Formula; Symmetry; System; Theory; Remark; Result
amorphous phase of In-Ga-Zn-O with 2:1:3 cation stoichiometry; -; "Zn atom (bonded to 4 O and 1 H; to 4 O without the defect; 1.69 Å from the defect) at interstitial H (charge -1; as H on metal; nearest metals Zn at 1.7 Å, Zn at 1.7 Å, Zn at 2.6 Å, Zn at 2.7 Å and Zn at 3.0 Å)"; DFT-r2SCAN; "not checked against measurements; a learned potential made the glass; usually not the lowest form at this charge; includes a lasting rearrangement of the glass; without the cell's charged background, about 0.2 eV higher per unit of positive charge; with the core hole its sign may differ"; "Zn 1s BE shift (initial state only) vs. mean Zn BE of the defect-free film 0.47 eV; initial-state Zn 1s core-level binding energy shift relative to the same atom in the defect-free structure 0.04 eV"
N at the O site near the SiO2-on-Al0.25Ga0.75N polar-face interfaces; -; 5.5 Å into amorphous SiO2 from interface 2 (N face, (000-1), of Al0.25Ga0.75N), site bonded to 2 Si; DFT-HSE06; "one site in one model; not converged with the cell's size; this method missed its lab check"; "defect transition level above the valence band of Al0.25Ga0.75N for charge +2 → +1, without lattice relaxation after the transition 3.03 eV; energy gained by relaxing the defect in charge state +1 from the geometry of charge state +2 1.70 eV; defect transition level above the valence band of Al0.25Ga0.75N for charge +1 → +2, without lattice relaxation after the transition 0.04 eV; energy gained by relaxing the defect in charge state +2 from the geometry of charge state +1 1.28 eV; offset ΔQ of the potential energy minima in the configuration coordinate diagram, +2/+1 5.4 amu^½ Å"
alpha-Al2O3; R-3c, #167; complex of a H interstitial and Zr replacing Al, charge +1, spin 1/2, about C1 symmetry, nucleus: O with 4 Al at 1.88 to 1.99 Å and 1 H at 2.15 Å, 2.15 Å from the atom with the most spin; DD-PBE0 on HSE06 geometries; this charge is never the stable one; "isotropic hyperfine parameter a for ¹⁷O -17.6 MHz; ¹⁷O anisotropic hfi parameter (A∥ − a)/2 -5.88 MHz; eQV_zz/h at the ¹⁷O nucleus 2.13 MHz; local spin population from Voronoi analysis 0.031 electrons"
α-cristobalite SiO2(101) with 2.4 OSiMe3 and 2.4 OH per nm²; -; "C atom (in a molecule with no bond to the surface; bonded to 2 H and 2 C; one of 2 alike) of intact adsorbed butanal, coverage 0.61 per nm²"; PBEsol ΔSCF on r2SCAN+rVV10 geometries; "not checked against measurements; one of several forms of this termination; at best metastable, as a reacted form is lower"; core-level C 1s binding-energy shift (relative to C bonded to 2 H and 2 C in gaseous butanal, a mean over 2 such atoms) -0.94 eV
fluorinated anatase TiO2(001), with 4.7 terminal F per nm², after replacing 0.8 O per nm² by 2 F each; -; reaction O(surface) + 2 HF(g) → 2 F(surface) + H2O(g), 1.28 nm² cell; r2SCAN+rVV10; "not checked against measurements; a rebuilt layer, which a real surface needn't reach"; mean reaction energy between zero coverage and this coverage -1.57 eV
Mo; Im-3m, #229; Al-P complex formed by replacing two Mo atoms with one Al and one P, supercell of 108 sites, pair 5.22 Å apart on sites 5.23 Å apart, no host atom adjacent to both; RPBE on rescaled r2SCAN geometries; "the same calculation in r2SCAN missed its lab check on indium's pairs in Cu and Ag; may not be converged with the k-mesh"; binding energy Eb (positive values indicate an attractive interaction) 0.023 eV
Pt on Ta's site in amorphous Ta4N; -; mean over sites; PBEsol on r2SCAN geometries; "not checked against measurements; a learned potential made the glass"; ΔE_sub, reference: bulk Pt, bulk Ta -0.12 eV
amorphous phase of In-Ga-Zn-O with 1:1:2 cation stoichiometry; -; "O atom (bonded to 1 In, 1 Ga and 2 Zn; 2.74 Å from the defect) at an O vacancy with one H 3.7 Å away (charge -1; as H on metal; the missing O was bonded to 2 Ga and 1 Zn; the metals nearest to the vacant site are Zn at 1.4 Å, In at 1.9 Å, Zn at 2.3 Å, Ga at 3.0 Å and Zn at 3.3 Å)"; DFT-r2SCAN; "not checked against measurements; a learned potential made the glass; metals trap two of the electrons, and in HSE06 such forms are almost never as stable as charge +1; without the cell's charged background, about 0.2 eV higher per unit of positive charge; with the core hole its sign may differ"; "O 1s BE shift (initial state only) vs. mean O BE of the defect-free film 0.29 eV; initial-state O 1s core-level binding energy shift relative to the same atom in the defect-free structure 0.07 eV"
GaSb; F-43m, #216; Sb primary knock-on atom (PKA), 4-fold coordinated by Ga, 144 atoms in the cell, 0 K, knock-on direction ≈3° from [100] and 52° from an outward bond vector, Ga atom 4.7 Å ahead and 2.0 Å off that line, one run with recoil energy 13.1 eV; DFT-r2SCAN; "not checked against measurements; the atoms were still rearranging at a trajectory's end"; stored energy of the relaxed damage 1.41 eV
amorphous ternary oxide containing indium and zinc in a mole ratio of 1 to 2; -; "O atom (bonded to 1 In and 3 Zn; 3.16 Å from the defect) at an O vacancy holding one H (charge +1; as H on metal; the missing O was bonded to 2 In and 2 Zn; nearest metals Zn at 1.9 Å, In at 2.3 Å, Zn at 2.6 Å, In at 2.7 Å and Zn at 3.1 Å)"; DFT-r2SCAN; "not checked against measurements; a learned potential made the glass; without the cell's charged background, about 0.2 eV higher per unit of positive charge; with the core hole its sign may differ"; "O 1s BE shift (initial state only) vs. mean O BE of the defect-free film 0.15 eV; initial-state O 1s core-level binding energy shift relative to the same atom in the defect-free structure 0.09 eV"
Ge(110), with one H on each top Ge atom, after replacing 4.4 H per nm² by Br; -; 1.36 nm² cell; HSE06//r2SCAN+rVV10; r2SCAN+rVV10 missed its lab check on level shifts; shift of the vacuum level from the unmodified surface, relative to the potential deep in the slab 1.08 eV
otherwise H-terminated Si(001)-2×1; -; band of the antisymmetric Si-H stretch of SiH3 bonded to Ge (2 modes per cell) at the reacting site after the step SiH3CH3(g) → SiH3* + CH3* (at the two atoms of one dimer (bare Si and bare Ge)), cell area 2.4 nm²; DFT-PBEsol; the product may have lower forms; harmonic vibrational frequency (intensity-weighted average) 2148 cm^-1
dimerized Si0.5Ge0.5(100)-(2×1) with all dimer atoms singly capped by hydrogen; -; etch step (*Ge)(*Si)(*SiH)GeF + HF(g) + H2O(g) → (*Ge)(*Si)GeF2 + *SiH2 + H2O(g) (HF breaking the Ge-Si dimer bond, with H2O as the proton's relay), at the reacting Ge, whose initial neighbours F, Si, Si and Ge sit at 1.77, 2.40, 2.46 and 2.44 Å, with cleavage of the 2.46 Å bond, lateral cell area 1.22 nm²; r2SCAN+rVV10; "this method missed its lab check on barriers; one random arrangement of the alloy"; "barrier height ΔE‡ above the adsorbed pre-reaction complex 1.46 eV; transition-state energy relative to the separated reactants 0.44 eV; transition-state energy relative to the adsorbed products 1.55 eV"
clean AlN(10-10) surface; -; etch step CF4(g) → CF2 (on 1 N) + 2 F (each on 1 Al), with the surface's Al-N formed, and Al-N parted (CF4 breaking its C-F bond), 0.93 nm² surface cell; r2SCAN+rVV10; crowded by its periodic images; scissile F–C bond length in the transition structure 2.11 Å
amorphous HfO2/amorphous In3GaZn2O8 heterostructure; -; "added N atom (bonded to 1 O at 1.52 Å, 1 Zn at 2.01 Å and 2 Hf at 2.12 to 2.14 Å; 0.2 Å into the amorphous HfO2 from the interface) at an O vacancy with added NH (charge +2; 0.4 Å into the amorphous In3GaZn2O8 from the interface) in a stack"; HSE06 ΔSCF; "atoms' shifts narrowly missed their lab check; one small model of the interface; includes a wider rearrangement of the stack; the passivant doesn't stay bonded at the defect; a lower structure may be missing"; core-level N 1s binding energy (on a scale that puts the mean O 1s line of the amorphous HfO2 at 531 eV, calibrated to one measured line of each element) 399.28 eV
amorphous phase of In-Ga-Zn-O with 3:1:1 cation stoichiometry; -; "In atom (bonded to 6 O; 3.40 Å from the defect) at interstitial H (charge +1; as a hydroxyl; nearest metals Zn at 2.4 Å, In at 2.6 Å, In at 2.7 Å, In at 2.8 Å and In at 3.4 Å)"; LAK on r2SCAN geometries; "such values missed their lab check, which had only other elements; a learned potential made the glass"; quadrupole coupling constant C_Q of ¹¹⁵In 244 MHz
a shorted capacitor of polar (Pca21) ZrO2 (001) between W(110) electrodes; -; 8 cation planes thick, bcc W strained to fit the film, abrupt single-domain model, polarization counted from cubic fluorite, with 1/2 O added for each outermost cation at its top interface, polarized away from the top interface; HSE06 band edges on the r2SCAN+rVV10 line-up; this method missed its lab check; "Φn (P pointing away from the interface) 1.93 eV; conduction-band offset from the electrode Fermi level (P toward the interface) 2.33 eV; hole injection barrier at the electrode from which the polarization points away 3.62 eV; hole injection barrier at the electrode to which the polarization points 3.22 eV"
amorphous ternary oxide containing gallium and zinc in a mole ratio of 1 to 1; -; "O atom (bonded to 3 Zn; 3.20 Å from the defect) at an O vacancy holding one H (charge +1; as H on metal; the missing O was bonded to 1 Ga and 2 Zn; nearest metals Ga at 1.7 Å, Zn at 2.0 Å, Zn at 2.2 Å, Zn at 2.9 Å and Zn at 3.8 Å)"; DFT-r2SCAN; "such values missed their lab check; a learned potential made the glass"; "¹⁷O quadrupole coupling constant (C_Q) 5.32 MHz; ηQ 0.51"
cubic BN; -; complex of a B vacancy and Mg replacing B, charge -1, spin 1/2, about C1 symmetry, nucleus: Mg with 4 N at 1.86 to 1.97 Å, part of the defect, 2.81 Å from the atom with the most spin; r2SCAN on HSE06 geometries; the ground state is unsure; "magnesium-25 quadrupole coupling constant eQV_zz/h 11.7 MHz; local spin population from Voronoi analysis -0.001 electrons"
Ge (Fd-3m) doped with 0.781 at.% substitutional V (3.4×10²⁰ cm⁻³); -; neutral dopants arranged periodically, fixed undoped r2SCAN cell, without spin-orbit interaction, Ec evaluated at L; TASK on r2SCAN geometries; "the same calculation in HSE06 missed its lab check; the band edge that is followed isn't the host's outermost in this method"; calculated ΔEg on doping (host-like band edges) 0.080 eV
near-interface O interstitial in the m-HfO2(001)/a-SiO2 stack; -; 2.1 Å into the monoclinic HfO2 from interface 1, bonded to 1 O at charge +2, bonded to 1 Hf + 2 Si at charge -2; HISS; "one site in one model; includes a wider rearrangement of the stack; the defect moves or rebonds away from this site; not converged with the cell's size; the same calculation in HSE06 missed its lab check"; Fermi level above the monoclinic HfO2 VBM at which charge states 0 and -2 have equal formation energy 2.85 eV
CH3CH2CH adsorbed on the Al/Cu-terminated (101) surface of θ-CuAl2; -; -; RPBE//rev-vdW-DF2; the same calculation in rev-vdW-DF2 missed its lab check; E_f (vs. CH4(g), H2(g)) 3.17 eV
hydroxylated bixbyite Y2O3(111), with 3.1 bridging OH per nm², after replacing 0.5 OH per nm² by Br; -; reaction OH(surface) + HBr(g) → Br(surface) + H2O(g), 1.94 nm² cell; rev-vdW-DF2//r2SCAN+rVV10; not checked against measurements; mean reaction energy between zero coverage and this coverage -1.10 eV
Rh(PF3)* on Si-terminated RhSi(011) (MnP prototype, b < a < c) at a preadsorbed Si coverage of 12.6 nm⁻²; -; surface cell area 1.58 nm²; rev-vdW-DF2; the search may have missed a lower arrangement of the layer; "closest Rh(ads)–Si(surf) contact 2.42 Å; shortest bond from adsorbate Rh to surface Rh 2.83 Å; d(Rh–P) in the adsorbate 2.16 Å; d(F–P) in the adsorbate 1.58 Å"